Simulation summary

CeCuGa [P-62m]
functional: DFT (PBE)
largest atomic magnetic moment: 0.53 μ_B
net magnetization: 0.00 T
spin polarization ratio at the Fermi energy (absolute value): 0.0 %
energy of the lowest non-ferromagnetic order relative to the ferromagnetic state: -3 meV per magnetic atom

Ca(OH)Cl·H2O [Cm]
functional: r2SCAN+D3
mean atomic volume: 12.5 Å^3/atom